DFT results

- a-HfO2 with OH coverage of 6.7 nm⁻², C atom (bonded to 3 H and Si) of intact adsorbed SiMeCl3, adsorption density 0.84 nm⁻²: r²SCAN ΔSCF on r²SCAN+rVV10 geometries (remark: its lab check passed, but had no case like this; one small patch, and a learned potential made the glass; at best metastable, as a reacted form is lower; a bond of the surface opens) EB(C 1s) (adsorbate-free surface E_vac = 0, calibrated to one experimental line) 289.05 eV
- bare β-Si3N4(10-10), C atom (in C3H9Si; bonded to 3 H and Si; C-Si 1.86 Å; one of 2 alike) of reacted SiMe3Cl (split into C3H9Si (on N) and Cl (on Si)), coverage 0.76 per nm²: r²SCAN ΔSCF on r²SCAN+rVV10 geometries (remark: its lab check passed, but had no case like this; other products may be lower) EB(C 1s) (adsorbate-free surface E_vac = 0, calibrated to one experimental line) 288.93 eV
- hydroxylated (-111) face of monoclinic-phase ZrO2 bearing 4.5 bridging OH groups per square nanometer, C atom (bonded to 2 H, C and Si) of intact adsorbed Si(nPr)Cl3, adsorption density 0.75 nm⁻²: r²SCAN ΔSCF on r²SCAN+rVV10 geometries (remark: its lab check passed, but had no case like this; partly dissociated, with a bond stretched by over 18%; at best metastable, as a reacted form is lower; a bond of the surface opens) EB(C 1s) (adsorbate-free surface E_vac = 0, calibrated to one experimental line) 288.26 eV
- silanol-terminated SiO2 (α-cristobalite, (101) face) with 4.9 single ≡Si–OH sites per nm², C atom (bonded to 3 H and C; one of 8 alike) of intact adsorbed Zr(OiPr)4, adsorption density 0.61 nm⁻²: PBEsol ΔSCF on r²SCAN+rVV10 geometries (remark: its lab check passed, but had no case like this; at best metastable, as a reacted form is lower) EB(C 1s) (adsorbate-free surface E_vac = 0, calibrated to one experimental line) 290.01 eV
- bare Mo(110), C atom (bonded to H, O and 2 C; one of 4 alike) of intact adsorbed Hf(OiPr)4, coverage 0.65 per nm²: PBEsol ΔSCF on r²SCAN+rVV10 geometries (remark: its lab check passed, but had no case like this) C 1s core-level binding energy (CLBE, Fermi-level reference, aligned to one measured peak) 286.34 eV
- clean W(110) surface, C atom (bonded to 3 H and C; one of 4 alike) of intact adsorbed Si(OEt)4, adsorption density 0.88 nm⁻²: r²SCAN ΔSCF on r²SCAN+rVV10 geometries (remark: its lab check passed, but had no case like this; partly dissociated, with a bond stretched by over 18%; at best metastable, as a reacted form is lower) C 1s core-level binding energy (CLBE, Fermi-level reference, aligned to one measured peak) 285.11 eV
- bare α-Al2O3 (0001) substrate, C atom (bonded to 3 H and N; C-N 1.49 Å; one of 2 alike) of intact adsorbed Ta(NMe2)5, adsorption density 0.73 nm⁻²: HSE06 ΔSCF on r²SCAN+rVV10 geometries (remark: its lab check passed, but had no case like this; partly dissociated, with a bond stretched by over 18%; at best metastable, as a reacted form is lower) EB(C 1s) (adsorbate-free surface E_vac = 0, calibrated to one experimental line) 290.40 eV
- clean Pt(111) surface, C atom (in C9H15Pt; bonded to 3 C and Pt) of the adsorbed product of the step Pt(MeCp)Me3 → C9H15Pt* + H* (Pt(MeCp)Me3 dissociates at a C-H bond of the ring's methyl), adsorption density 0.94 nm⁻²: PBEsol ΔSCF on r²SCAN+rVV10 geometries (remark: its lab check passed, but had no case like this; the program warned about the relaxation's electronic state; the product may have lower forms) C 1s core-level binding energy (CLBE, Fermi-level reference, aligned to one measured peak) 284.72 eV